DFT results

Calculations on AgBa2Fe2N3 (Cc) with DFT (r2SCAN) yield a calculated band gap of 0.59 eV.